DFT results

C₃Mo₂Ta₂ (C2/m), Ag at infinite dilution; DFT-r2SCAN; heat of solution of Ag on Mo's site: 2.68 eV; heat of solution of Ag on Mo's site at saturation: 2.68 eV; change of volume by one atom of Ag on Mo's site: 3.3 Å³